Ba₂Si₅N₈ (Pmn2₁, orthorhombic) by r²SCAN, static, by perturbation theory => maximum co-polarised NLO coefficient d in the static limit 2.77 pm/V, powder-averaged static SHG coefficient 1.931 pm/V
Sc₂Sr₃Ge₃O₁₂ (Ia3̄d, cubic) by r2SCAN => D_calc 4.82 g/cm^3, formation energy ΔE_cp relative to the most competing phases -44 meV atom⁻¹, atomisation energy per atom 5.86 eV atom⁻¹